Computed values

YAuSi (space group P63/mmc), on the lattice of YCuSi by PBEsol → ⟨dNN⟩ 2.576 Å, average nearest-neighbor distance at the 3-coordinate Au site 2.358 Å
Pt2 Ru1 Si3 Ti3 (space group P3m1) by r²SCAN → ΔEf -0.54 eV/atom